Simulation summary

Within r2SCAN+U, triclinic cerium magnesium titanium oxide (Ce₄MgTi₃O₁₂) (space group P1̄) is found to have a 5d-projected electron count per Ce site in the occupied bands of 1.2, a barycentre of the filled part of the Ce 5d band referenced to the valence band edge Ev of -5.42 eV, a 4f-projected electron count per Ce site in the occupied bands of 1.2, a barycentre of the filled part of the Ce 4f band referenced to the valence band edge Ev of -0.79 eV, a 3d-projected electron count per Ti site in the occupied bands of 2.0 and a barycentre of the filled part of the Ti 3d band referenced to the valence band edge Ev of -4.48 eV.

Within r2SCAN+rVV10, monoclinic C₁₄H₁₆CdN₂O₆ (space group P2₁/c) is found to have a 2p-projected electron count per C site in the occupied bands of 2.7, a barycentre of the filled part of the C 2p band referenced to the valence band edge Ev of -4.82 eV, a 2p-projected electron count per O site in the occupied bands of 4.9 and a barycentre of the filled part of the O 2p band referenced to the valence band edge Ev of -3.28 eV.

Within r2SCAN, hexagonal niobium ruthenium boride (NbRuB) (space group P6̄2m) is found to have a 4d-projected electron count per Nb site in the occupied bands of 4.0, an occupied Nb 4d band center relative to the Fermi level of -3.54 eV, a 4d-projected electron count per Ru site in the occupied bands of 7.1, an occupied Ru 4d band center relative to the Fermi level of -3.73 eV, a 2p-projected electron count per B site in the occupied bands of 2.5 and an occupied B 2p band center relative to the Fermi level of -4.09 eV.

Within r2SCAN, tetragonal intermetallic LaZn₂In₂ (space group I4/mmm) is found to have a 5s-projected electron count per In site in the occupied bands of 1.2, an occupied In 5s band center relative to the Fermi level of -5.77 eV, a 5p-projected electron count per In site in the occupied bands of 2.6 and an occupied In 5p band center relative to the Fermi level of -2.94 eV.

Within r2SCAN+rVV10, monoclinic rubidium praseodymium terbium telluride (Rb₃PrTb₂Te₆) (space group C2/m) is found to have a 4p-projected electron count per Rb site in the occupied bands of 6.0, a barycentre of the filled part of the Rb 4p band referenced to the valence band edge Ev of -11.11 eV, a 5d-projected electron count per Pr site in the occupied bands of 1.9, a 5d-projected electron count per Tb site in the occupied bands of 1.8, a 5s-projected electron count per Te site in the occupied bands of 1.7 and a barycentre of the filled part of the Te 5s band referenced to the valence band edge Ev of -9.98 eV.

Within r2SCAN, FeCoNiZn (space group F-43m) is found to have a 3d-projected electron count per Zn site in the occupied bands of 10 and an occupied Zn 3d band center relative to the Fermi level of -7.38 eV.

Within r2SCAN+rVV10, triclinic C₁₁H₂₁O₂P (space group P1̄) is found to have a 2p-projected electron count per C site in the occupied bands of 3.0, a barycentre of the filled part of the C 2p band referenced to the valence band edge Ev of -4.34 eV, a 1s-projected electron count per H site in the occupied bands of 0.7, a barycentre of the filled part of the H 1s band referenced to the valence band edge Ev of -4.61 eV, a 3p-projected electron count per P site in the occupied bands of 2.1 and a barycentre of the filled part of the P 3p band referenced to the valence band edge Ev of -5.32 eV.

orthorhombic lanthanum manganese germanide (LaMnGe₃) (space group Cmmm) was studied in r2SCAN, where its 4s-projected electron count per Ge site in the occupied bands equals 1.4, its occupied Ge 4s band center relative to the Fermi level equals -8.78 eV, its 4p-projected electron count per Ge site in the occupied bands equals 2.8 and its occupied Ge 4p band center relative to the Fermi level equals -3.02 eV.

Within r2SCAN, orthorhombic intermetallic ZrFe₂Al₅ (space group Cmme) is found to have a 4d-projected electron count per Zr site in the occupied bands of 3.5, an occupied Zr 4d band center relative to the Fermi level of -2.36 eV, a 3d-projected electron count per Fe site in the occupied bands of 6.9, an occupied Fe 3d band center relative to the Fermi level of -2.65 eV, a 3p-projected electron count per Al site in the occupied bands of 2.2 and an occupied Al 3p band center relative to the Fermi level of -3.86 eV.

tetragonal lanthanum nickel indium silicide (La₂Ni₄InSi₃) (space group P4̄m2) was studied in r2SCAN, where its 5d-projected electron count per La site in the occupied bands equals 2.3, its occupied La 5d band center relative to the Fermi level equals -2.76 eV, its 4f-projected electron count per La site in the occupied bands equals 0.2, its occupied La 4f band center relative to the Fermi level equals -1.88 eV, its 3d-projected electron count per Ni site in the occupied bands equals 8.9 and its occupied Ni 3d band center relative to the Fermi level equals -2.00 eV.

Within r2SCAN+rVV10, La8As3NTe4 (space group R-3m) is found to have a 4p-projected electron count per As site in the occupied bands of 3.7, an occupied As 4p band center relative to the Fermi level of -2.56 eV, a 2p-projected electron count per N site in the occupied bands of 4.0, an occupied N 2p band center relative to the Fermi level of -2.70 eV, a 5s-projected electron count per Te site in the occupied bands of 1.6 and an occupied Te 5s band center relative to the Fermi level of -11.73 eV.

Within r2SCAN, cubic intermetallic CaLaPtCu (space group F4̄3m) is found to have a 5d-projected electron count per La site in the occupied bands of 2.6, an occupied La 5d band center relative to the Fermi level of -2.32 eV, a 4f-projected electron count per La site in the occupied bands of 0.2, an occupied La 4f band center relative to the Fermi level of -2.28 eV, a 5d-projected electron count per Pt site in the occupied bands of 9.1 and an occupied Pt 5d band center relative to the Fermi level of -3.15 eV.